Computed values

Within DFT (r2SCAN), Mg2RhSn2 in C2/m is found to have a Rh 4d contribution to N(E_F) in states per eV per Rh atom of 0.42, a Sn 5s contribution to N(E_F) in states per eV per Sn atom of 0.040 and a Sn 5p contribution to N(E_F) in states per eV per Sn atom of 0.48. Sc3IrGa5 in P-62m, No. 189 was studied in DFT (r2SCAN), where its Sc 3d contribution to N(E_F) in states per eV per Sc atom equals 0.40, its Ir 5d contribution to N(E_F) in states per eV per Ir atom equals 0.22, its Ga 4s contribution to N(E_F) in states per eV per Ga atom equals 0.017 and its Ga 4p contribution to N(E_F) in states per eV per Ga atom equals 0.19. Within DFT (r2SCAN), CoCuSn4 in P4/mmm, No. 123 is found to have a Co 3d contribution to N(E_F) in states per eV per Co atom of 0.63, a Cu 3d contribution to N(E_F) in states per eV per Cu atom of 0.070, a Sn 5s contribution to N(E_F) in states per eV per Sn atom of 0.080 and a Sn 5p contribution to N(E_F) in states per eV per Sn atom of 0.18. Mg8PtAu2 in C2/m, No. 12 was studied in DFT (r2SCAN), where its Pt 5d contribution to N(E_F) in states per eV per Pt atom equals 0.15 and its Au 5d contribution to N(E_F) in states per eV per Au atom equals 0.033.